TASK on r2SCAN geometries gives cubic BN (F-43m) with a 1.56% Se fraction on the N sublattice (1.3×10²¹ cm⁻³) (periodic charge-neutral doping, pristine r2SCAN lattice constants, SOC not included) (remark: not checked against measurements) a calculated band gap of the undoped host of 5.445 eV. LAK on r2SCAN+rVV10 geometries predicts that 2H-WS<sub>2</sub>:F (P63/mmc, [F] = 3.7×10²⁰ cm⁻³, 1% of S sites) (3D bulk layered phase, charge-neutral ordered dopants, undoped r2SCAN+rVV10 cell, dopant site with only a mirror plane (m), no spin-orbit) (remark: not checked against measurements) has a calculated band gap of the undoped host of 1.193 eV. TASK on r2SCAN geometries predicts that Ge-doped GaSb (F-43m, 6.25% of Sb sites substituted, 1.1×10²¹ cm⁻³) (periodic dopant array, charge state q = 0, cell fixed to the undoped r2SCAN+rVV10 lattice, no SOC) (remark: not checked against measurements) has a calculated band gap of the undoped host of 0.889 eV. HSE06 on r2SCAN geometries predicts that In2O3 (Ia-3) with P on 6.25% of the In sites (1.9×10²¹ cm⁻³) (periodic array of neutral dopants, site beside 6 O, at the undoped r2SCAN lattice, site symmetry 2, no spin-orbit coupling) (remark: not checked against measurements) has a calculated band gap of the undoped host of 2.587 eV. r²SCAN gives 2H-CdS (P6₃mc) with Al substituting for 2.78% of the Cd, 5.5×10²⁰ cm⁻³ (periodic dopant array, charge state q = 0, cell fixed to the undoped r2SCAN+rVV10 lattice, no SOC) (remark: not checked against measurements) a calculated band gap of the undoped host of 1.659 eV. LAK on r2SCAN geometries gives Ge-doped AlSb (F-43m, 6.25% of Sb sites substituted, 1.1×10²¹ cm⁻³) (periodic dopant array, charge state q = 0, cell fixed to the undoped r2SCAN+rVV10 lattice, no SOC) (remark: not checked against measurements) a calculated band gap of the undoped host of 1.645 eV. LAK on r2SCAN geometries predicts that Si<sub>3</sub>Ge (P-4m2) doped with bismuth to 1.9×10²⁰ cm⁻³ (0.521% of the silicon sites) (ordered alloy, neutral dopants (periodic supercell), site neighbored by 2 Si and 2 Ge, pristine r2SCAN lattice, site symmetry mm2, spin-orbit coupling excluded) (remark: not checked against measurements) has a calculated band gap of the undoped host of 0.929 eV. TASK on r2SCAN geometries gives CdTe (F-43m) with Cl on 3.12% of the Te sites (4.5×10²⁰ cm⁻³) (periodic array of neutral dopants, at the undoped r2SCAN+rVV10 lattice, no spin-orbit coupling) (remark: not checked against measurements) a calculated band gap of the undoped host of 1.981 eV.